Computed values

| Formula | Space group | Theory | Remark | Result |
|---|---|---|---|---|
| Y2Mn4Sn3Si | Amm2 | DFT (PBEsol) | not the ground state | theoretical band gap 0.00 eV |
| AgAuSrSnCl6 | R3 | r2SCAN meta-GGA | doubtful: the cell and its end members may not have kept one structure | energy of mixing from Ag2SrSnCl6 and Au2SrSnCl6 in the R3 structure 1.146 meV/atom |